| crystal | symmetry | theory | result |
|---|---|---|---|
| LaZrC2 | R-3m | SevenNet-l3i5 (machine-learned potential) | c44 59.42 GPa; Poisson's ratio (Voigt–Reuss–Hill average) 0.314; longitudinal sound velocity vl (polycrystalline) 6.186 km s⁻¹; polycrystalline transverse sound velocity 3.223 km s⁻¹; Debye temperature ΘD from the average sound velocity 424.0 K |
| Co5Cu2 | C2/m | DFT-PBEsol | mean atomic volume 10.6 Å3/atom |